Simulation summary

AlH3(AsH3)⁻(g, loosely bound complex) → AlH2(AsH3)(g) + H⁻(g); ωB97M-V//ωB97X-D3(BJ) (remark: not checked against measurements); energy of dissociation at 0 K: 3.53 eV
Ni2Si (Pnma, No. 62), randomly placed Si atoms on Ni sites, 3.1 per 100 lattice sites, or 5% of the Ni sites; PBEsol; crystal density: 7.37 g/cm3; volume change relative to the perfect crystal with the same number of lattice sites (uncertainty at least 0.5 percentage points): 1.2 %
4H-CSi (P63mc, No. 186), interstitial Al diffusion, path: the lowest for long-range travel within one plane, charge +1; r2SCAN (remark: a rival form or path lies close; not checked against measurements); lowest principal value of the elastic dipole difference, saddle point minus orientation-averaged ground state (positive = expansive): -12.4 eV; intermediate principal component of the activation elastic dipole, saddle point minus orientation-averaged ground state (positive if it expands the crystal): -3.7 eV; largest principal value of the saddle-point elastic dipole tensor relative to the orientationally averaged ground-state dipole tensor (positive for lattice expansion): 20.1 eV
Ti(NH3)Br(ads) → TiBr(ads) + NH3(ads) on mixed-terminated (N/Ti) TiN(100); RPBE//rev-vdW-DF2 (remark: this method puts whole depositions too far uphill); reaction energy E_rxn, non-interacting separate adsorbates: 0.42 eV
β-N4Si3, Ir_{Si} center; DD-RSH-CAM (remark: a charge may not be stable; the carriers may be the host's own); highest thermodynamically stable charge state: 2 e
reaction MoCl4(g) + 2 chd(g) → Mo(s) + 2 C6H6(g) + 4 HCl(g), chd: 1,3-cyclohexadiene; RPBE//rev-vdW-DF2 (remark: this method missed its lab check, putting depositions too far uphill); ΔE_elec of reaction: 0.17 eV; Gibbs free energy of reaction at 200 °C and 1 bar partial pressure of each gas: -1.88 eV; Gibbs free energy of reaction at 300 °C and 1 bar partial pressure of each gas: -2.22 eV; Gibbs free energy of reaction at 400 °C and 1 bar partial pressure of each gas: -2.58 eV
an O vacancy in amorphous In-Ga-Zn oxide (In:Ga:Zn = 1:2:1), 171-atom sample no. 4; HSE06 (relaxed in HSE06) + transition-state theory with r2SCAN prefactors (remark: a learned potential made the glass; not checked against measurements; corrected for the glass's own relaxation); activation energy of the defect diffusion coefficient, charge +2, 100–400 °C: 1.90 eV; Arrhenius pre-exponential of the diffusivity as log10(D_0 in cm²/s), q = +2, T = 100–400 °C: -1.5
pair of neutral P and Te atoms in vacuum, lowest electronic state found, head-on collision, by centre-of-mass energy; scalar-relativistic CCSD(T) (remark: not checked against measurements); distance of closest approach r_0 at E = 1 eV: 1.813 Å; distance of closest approach r_0 at E = 3 eV: 1.740 Å; distance of closest approach r_0 at E = 10 eV: 1.590 Å; distance of closest approach r_0 at E = 30 eV: 1.377 Å; distance of closest approach r_0 at E = 100 eV: 1.076 Å; distance of closest approach r_0 at E = 300 eV: 0.814 Å
amorphous Si-O-C network in which 9% of the atoms are C and none are H (model stoichiometry Si42C10O64), one HF molecule, at one cell's bottleneck, in a ring of 7 Si and 7 O atoms, centred 2.3 Å from the nearest atom of the undisturbed glass, closest contact H to O 1.57 Å; r2SCAN on r2SCAN+rVV10 geometries (remark: not checked against measurements; the glass is a bond-switching model; for the intact gas, which may also react with the glass); permeation energy barrier ΔE_perm (top of the easiest pathway through the glass, with the free gas as zero): 0.09 eV; energy barrier for diffusion along the easiest path through the glass (highest point minus lowest-energy site): 0.47 eV
low-density a-InGaZnO4 (ρ = 5.53 g/cm³), O atom (bonded to 2 In and 1 Ga; 3.38 Å from the defect) at an O vacancy holding one H (charge +1; as H on metal; the missing O was bonded to 3 In and 1 Zn; nearest metals In at 1.8 Å, In at 2.5 Å, In at 2.8 Å, In at 2.9 Å and Zn at 3.0 Å); HSE06 on r2SCAN geometries (remark: such values missed their lab check; a learned potential made the glass); ¹⁷O C_Q: 5.84 MHz
three-step thermal ALD of MoSi2 with Mo(CO)6, SiCl4 and H2 pulses, in that order, on Si-terminated tetragonal MoSi2(112), doses: 10 Pa for 2 s then 100 Pa for 10 s then 100 Pa for 10 s, with 5 s purges; a mean-field microkinetic model on RPBE//rev-vdW-DF2 (worse than guessing on published processes) (remark: this model missed its lab check; the model has no sink for the precursor's carbon, so any that stays limits growth; no growth of MoSi2; that may be false, as this functional puts deposition too far uphill); net growth per cycle (GPC) of Mo at 100 °C: 0.00 atoms/nm²; net growth per cycle (GPC) of Si at 100 °C: 0.00 atoms/nm²; net growth per cycle (GPC) of Mo at 200 °C: 0.00 atoms/nm²; net growth per cycle (GPC) of Si at 200 °C: 0.00 atoms/nm²; net growth per cycle (GPC) of Mo at 300 °C: 0.00 atoms/nm²; net growth per cycle (GPC) of Si at 300 °C: 0.00 atoms/nm²
zincblende GeSi, Re_{Si} center, an ordered alloy, net spin 2 μB at charge +1 and 1 μB at charge 0; HISS (remark: such values missed their lab check); luminescence band width at 0 K for capture of an electron by the defect with charge +1: 0.10 eV; photoluminescence linewidth at 0 K for recombination of a valence-band hole with the defect in charge state 0: 0.09 eV
WS2 monolayer supported on a polar α-In2Se3-like Al2Se3 monolayer, 2×2 on √3×√3 cells, rotated by 30°, the polar layer strained to fit, the polar layer's dipole towards WS2, which lies on its fourfold side; r2SCAN+rVV10 (remark: not checked against measurements); VBO (WS2 − polar layer): -1.105 eV; WS2 VBM with respect to the vacuum level below the polar layer: -7.743 eV; conduction-band offset (CBO) of WS2 with respect to the polar layer: -1.105 eV; E_C of WS2 relative to E_vac on the polar-layer side of the stack: -5.910 eV
an isolated pair of neutral Rh and Pb atoms, lowest electronic state found, spin-unrestricted; scalar-relativistic r2SCAN; N_α − N_β at R = 0.4 Å: 1; N_α − N_β at R = 0.45 Å: 1; N_α − N_β at R = 0.6 Å: 1; N_α − N_β at R = 0.7 Å: 1; N_α − N_β at R = 0.8 Å: 1; N_α − N_β at R = 0.9 Å: 1
β-ZrF4(-111), ligand transfer F* + HCl → Cl* + HF, which hands Cl to a top Zr atom (originally bonded to 6 F), 1.80 nm² cell; r2SCAN+rVV10; r(Cl-Zr) at the TS, bond formed: 2.68 Å; r(H-F) at the TS, bond formed: 1.25 Å; r(H-Cl) at the TS, bond broken: 1.46 Å; r(F-Zr) at the TS, bond broken: 2.08 Å; lower limit of the imaginary vibrational frequency at the transition state: 330 cm-1
gas-phase protolysis Al(N(CH3)2)3 + HCl → Al(N(CH3)2)2Cl + HN(CH3)2; collision theory for hard spheres 5 Å across (remark: not checked against measurements; no saddle was found, and the real rate may be far lower; the pair may be trapped as a complex); log10 of an upper limit on the rate constant (cm³ molecule⁻¹ s⁻¹) at 100 °C in the high-pressure limit: -9.4; log10 of an upper limit on the rate constant (cm³ molecule⁻¹ s⁻¹) at 200 °C in the high-pressure limit: -9.3; log10 of an upper limit on the rate constant (cm³ molecule⁻¹ s⁻¹) at 300 °C in the high-pressure limit: -9.3; log10 of an upper limit on the rate constant (cm³ molecule⁻¹ s⁻¹) at 400 °C in the high-pressure limit: -9.3
SiHCl3 adsorbed on bare monoclinic ZrO2(-111), coverage 0.75 per nm², reacted: split into SiHCl2 (on O and Zr) and Cl (on Zr), 1 Si-Cl bond opened; r2SCAN+rVV10 (remark: not checked against measurements; other products may be lower); E_ads for reactive adsorption from the gas phase (negative if exothermic): -2.90 eV
elementary step MoOI* + * → MoI* + O* on Mo3Si(110) with Si termination; RPBE//rev-vdW-DF2; activation energy (E_a) relative to the adsorbed reactant state: 0.86 eV
a-Al2O3 slab with 7.2 surface OH per nm², bis(ethylbenzene)molybdenum adsorbed on a full inhibitor layer of acetylacetone (enol) (bound by Hacac + OH* → C5H7O2* + H2O; 3.6 per nm²), less one molecule per cell,, 1.11 nm² cell; r2SCAN+rVV10 (remark: crowded by its periodic images; one patch of a glass that a learned potential made; the slab has a lower form); nearest-neighbour distance from the molecule's H to inhibitor C: 2.63 Å; Mo height of the precursor above the pristine layer's top heavy atom: 2.0 Å; net Bader charge of the adsorbed molecule: 0.00 e
C (Fd-3m, No. 227), O_{C} center, charge +2, no free-carrier scattering, 1e20 defects/cm³, 300 K, relaxation-time approximation; PBEsol (partly with r2SCAN force constants) + T-matrix and Boltzmann transport (remark: the same calculation in r2SCAN missed its lab check on dopants that give free carriers; from a small supercell, whose images affect the defect strongly); phonon frequency at 50% thermal conductivity accumulation: 8.5 THz; phonon MFP at 50% thermal conductivity accumulation: 470 nm
BN (F-43m, No. 216), vanadium-for-B substitution, in its lowest form at each charge; HSE06 (remark: it may have changed its form; not checked against measurements); ε(0/-1) − E_VBM for the lowest-energy orientation under [110] uniaxial stress at +1% strain: 5.377 eV
the gas-phase dissociative electron attachment e⁻ + FeBr(CO)4 → Fe(CO)4 + Br⁻; ωB97M-V//ωB97X-D3(BJ) (remark: not checked against measurements; a ground state's spin is unsure); thermodynamic threshold energy at 0 K: -0.54 eV
Cl-terminated Ge(001)-(2×1) except at the reaction site, reaction Si3H8(g) → Si2H5* + SiH3* (dissociative adsorption) at the two atoms of one dimer (bare Ge and bare Ge), 2.56 nm² cell; HSE06-D3(BJ)//r2SCAN+rVV10 (remark: r2SCAN+rVV10 missed its lab check on barriers; one fragment hasn't reached its own site); E_a from the adsorbed state: 0.25 eV; E_TS relative to separated reactants: -0.83 eV; E_a,overall (largest energy increase from any state to a later one): 0.25 eV
rutile O2Sn, Mg_{Sn} center, charge 0, spin 1, about C2v symmetry, nucleus: Sn with 6 O at 2.01 to 2.08 Å, 4.68 Å from the atom with the most spin, mean of 2 alike; DD-PBE0 on HSE06 geometries; spin density integrated over the atom's Voronoi cell: 0.000 electrons
bare rutile TiO2(110), etch step *OH + *OH → *O + H2O(g) (H2O forming from OH and a neighbouring OH; once the site has reacted with 2 HBr), 1.15 nm² cell; transition-state theory on RPBE//r2SCAN+rVV10 (remark: not checked against measurements; sensitive to the slab's thickness; the initial surface may have a lower form; the products lie above the transition state); log10 of the barrier-crossing rate constant in s⁻¹ at 25 °C: -5.4; log10 of the barrier-crossing rate constant in s⁻¹ at 250 °C: 2.5; log10 of the barrier-crossing rate constant in s⁻¹ at 600 °C: 6.7
gaseous (CF3)2CHOH, name: hexafluoroisopropanol; ωB97X-D3(BJ); Hirshfeld group charge of OH: -0.02 e; Hirshfeld group charge of CH: 0.05 e; Hirshfeld charge on each C atom that bears no H: 0.20 e; Hirshfeld partial charge on each fluorine atom: -0.07 e
the aqueous cleavage of the Ga-P bond of Ga(OH)2(H2O)-PH2 (a cluster model of GaP) by HF, 4 further explicit waters, etchant at 1 mol/L, a path on which the metal first binds the new group; r2SCAN-D4/SMD//B3LYP-D4 (remark: this method missed its lab check; in ωB97M-V/SMD it lies below a neighboring minimum, so is no barrier from that side; includes the metal's uptake of water; the metal may hold too few waters); G_rel of the 3rd TS (Ga-P bond-breaking step, T = 25 °C, zero at isolated reactants): -25.7 kJ/mol
V_O in amorphous In-Zn-O (In:Zn = 1:3 at. ratio), Fermi level at the conduction band minimum, against ½O2; DD-PBE0 (remark: a learned potential made the glass; not checked against measurements); inter-sample standard deviation of the defect formation energy at its most stable site, charge +2: 0.35 eV; inter-sample standard deviation of the defect formation energy at its most stable site, charge 0: 0.31 eV
aqueous-phase reaction between H2O and Zr(OH)3(NHZr(OH)3) producing Zr(OH)3(NH2) and Zr(OH)4, undissociated molecules at 1 mol/L in pure water, no explicit solvent; PBE0-D3(BJ)/SMD//B3LYP-D4 (remark: checked against only a few measurements); ΔG of reaction (25 °C): -70.0 kJ/mol
polar o-ZrO2 (Pca2_1) with a cation sublattice that is 12.5% V and 3.12% vacant, the vacancies compensating the V, stress-free, one quasi-random Zr27V4O64 cell; r2SCAN+rVV10 (remark: not checked against measurements); a: 5.313 Å; lattice constant b: 5.017 Å; c-axis lattice parameter: 5.080 Å
fcc Cu(111)/Si/fcc Cu(111) junction with 12 Si atoms per nm², listed from the bottom up, close-packed rows parallel, the two leads twinned; PBEsol + Landauer transport (remark: the same calculation in r2SCAN missed its lab check on sharp joins of pure metals; an idealized interface; a lower structure may exist); area-normalized resistance: 0.388 fΩ m²; average electron reflection coefficient: 30.2 %; Landauer–Büttiker conductance per unit area: 0.7781 ×10¹⁵ S/m²
Al(CH3)3 adsorbed on Ru(0001) already carrying 13.8 Al adatoms per square nanometre, 1.02 nm² cell; r2SCAN+rVV10//rev-vdW-DF2 (remark: the same calculation in rev-vdW-DF2 missed its lab check on clean surfaces; an adsorbed state may be short-lived); E_ads (negative if bound): -0.61 eV